Calculated properties

r2SCAN+rVV10 run on pristine TiN(100), surface Ti atom (bonded to 5 N, and to N of the adsorbate; level with the adsorbate-free surface's top heavy atom; one of 2 alike) beside the adsorbed product of the step SiH(NMe2)3 → SiH(NMe2)2* + NMe2*, adsorbed at an areal density of 0.86/nm² (remark: the program warned about the relaxation's electronic state; the product may have lower forms) finished: min. Ti-N bond distance = 2.12 Å, length of the longest titanium–nitrogen bond = 2.13 Å, Ti–N(ads) bond length = 2.29 Å